First-principles data

ZnSiCl6 (#143) by PBEsol+D3(BJ) (remark: doubtful: it includes the strain energy of another functional's geometry) → ΔE vs. R-3 order 27.94 meV per atom
Mo2CrN3 (#167) by DFT-r2SCAN (remark: doubtful: it includes the strain energy of another functional's geometry) → ΔE vs. R-3 order 75.60 meV per atom
GaAlO3 (R32), R32 order with 12% unlike pairs by PBE+D3(BJ) (remark: doubtful: it includes the strain energy of another functional's geometry) → ΔE vs. R-3 order 8.603 meV per atom